First-principles data

| formula | symmetry | method | intensity reflection coefficient at 450 nm [%] | intensity reflection coefficient at 550 nm [%] | intensity reflection coefficient at 633 nm [%] | intensity reflection coefficient at 650 nm [%] |
|---|---|---|---|---|---|---|
| AuTh | Cmcm | r2SCAN meta-GGA | 54 | 61 | 62 | 62 |
| Mg6Al7 | R-3m | r2SCAN meta-GGA | 85 | 86 | 86 | 86 |
| CuZn2Zr | Cmcm | r2SCAN meta-GGA | 56 | 58 | 55 | 55 |
| Ag6Sn | R-3m | r2SCAN meta-GGA | 61 | 64 | 70 | 72 |
| CuOSeSr | P6_3mc | r2SCAN meta-GGA | 10 | 18 | 29 | 29 |
| La2P3Pd4Zn | P-4m2 | r2SCAN meta-GGA | 41 | 42 | 47 | 47 |
| Ir4Ta3V | P2/m | r2SCAN meta-GGA | 57 | 52 | 49 | 48 |
| CoGaV6 | Pm-3 | r2SCAN meta-GGA | 62 | 66 | 67 | 68 |